First-principles data

| crystal | space group | system | functional | work function Φ [eV] |
|---|---|---|---|---|
| Y5Sb3 | P63/mcm | (0001) surface | r2SCAN | 2.68 |
| Al$_{13}$Fe$_{2}$(212) surface | P$\bar{1}$, no. 2 | - | r2SCAN | 4.15 |
| Ca$_{3}$Te$_{4}$Y(01$\bar{1}$8) surface | R$\bar{3}$m, no. 166 | - | r2SCAN+rVV10 | 2.80 |
| LaPdSb2 | P4/nmm | (101) surface | r2SCAN+rVV10 | 4.48 |